Simulation summary

At the r²SCAN+rVV10 level, the reaction Si-OH + HBr → Si-Br + H2O of one molecule with one Si-OH bond in amorphous SiO2 with one OH group to six Si (modelled as Si36O75H6) (at one 1.62 Å bond picked for a low product, with the attacked Si bonded to 4 O, and the leaving O to 1 H and 1 Si at an angle of 118° to the bond) (remark: the glass is a bond-switching model; rough, as the saddle's unstable mode wasn't resolved) shows a zero-point correction to the transition-state energy (relative to the free gas and the empty glass) of 0.16 eV.